crystal; symmetry; system; theory; remark; result
α-quartz SiO2; P3221; boron–nitrogen complex (BSi–NO), lowest-energy structure taken separately for each charge; HSE06; not checked against measurements; "relaxation volume of the defect with charge +1, electron chemical potential at the VBM -31.6 Å^3; relaxation volume for q = +1, EF at the CBM -14.8 Å^3"
4H-SiC; P63mc; Ga on Si's site next to N on C's site, in its lowest form at each charge; r²SCAN; not checked against measurements; "V_rel (q = 0) 1.4 Å^3; rate of change of formation energy with (001) in-plane biaxial tensile strain at charge 0 -35 meV/%; dE_f/dε (uniaxial stress ∥ [100], tensile ε > 0, q = 0) -14 meV/%"
wurtzite GaN; P63mc; arsenic–cadmium complex (AsN–CdGa), lowest-energy structure taken separately for each charge; HSE06; not checked against measurements; "V_rel (q = 0) 23.7 Å^3; rate of change of formation energy with (001) in-plane biaxial tensile strain at charge 0 -400 meV/%; strain derivative of the defect formation energy for uniaxial stress along [100] (tensile strain positive), charge state 0, minimum over defect orientations -195 meV/%; dE_f/dε for uniaxial stress ∥ [100] (ε > 0 in tension, q = 0, max. over orientations) -106 meV/%"
α-quartz GeO2; P3121; aluminum–nitrogen complex (AlGe–NO), lowest-energy structure taken separately for each charge; r²SCAN; not checked against measurements; V_rel (q = 0) 8.2 Å^3
cubic Ni; Fm-3m; P at a vacancy trap site, FM state, P 12-fold coordinated to Ni; RPBE; rough, from a coarse k-mesh; Ω_rel -1.8 Å^3
diamond-cubic Ge; Fd-3m; B on Ge's site next to Bi on Ge's site, in its lowest form at each charge; DD-r2SCAN; -; "V_rel (q = 0) -5.4 Å^3; rate of change of formation energy with (001) in-plane biaxial tensile strain at charge 0 32 meV/%; strain derivative of the defect formation energy for uniaxial stress along [110] (tensile strain positive), charge state 0, minimum over defect orientations 9 meV/%; dE_f/dε for uniaxial stress ∥ [110] (ε > 0 in tension, q = 0, max. over orientations) 23 meV/%"
monoclinic Ga2O3; -; beryllium–germanium complex (BeGa–GeGa), lowest-energy structure taken separately for each charge; DD-r2SCAN; not checked against measurements; "relaxation volume of the defect with charge +1, electron chemical potential at the VBM -7.3 Å^3; relaxation volume for q = +1, EF at the CBM -0.1 Å^3"
monoclinic HfO2; P21/c; Ba on Hf's site next to a vacancy of O, in its lowest form at each charge; HSE06; not checked against measurements; "V_rel (q = 0) 9.3 Å^3; rate of change of formation energy with (001) in-plane biaxial tensile strain at charge 0 -212 meV/%; dE_f/dε (uniaxial stress ∥ [100], tensile ε > 0, q = 0) -13 meV/%"